First-principles data

Ag2S4SiSn (space group Pmn21, No. 31) / DFT-r2SCAN / static dielectric constant κ: 16
CdIn4P4Se (space group R3m, No. 160) / r2SCAN and r2SCAN+rVV10 / static dielectric constant κ: 12